When dissociative electron capture by gaseous ZnCl2(PH3) to form atomic chlorine and ZnCl(PH3)⁻ (a loose cluster of fragments) is calculated with CCSD(T)//ωB97X-D3(BJ) (remark: not checked against measurements), the thermochemical threshold energy at 0 K is 2.54 eV. When the gas-phase dissociative electron attachment e⁻ + PO(OMe)2 → P(OMe)2 + O⁻ is calculated with CCSD(T)//ωB97X-D3(BJ) (remark: not checked against measurements), the thermochemical threshold energy at 0 K is 3.98 eV.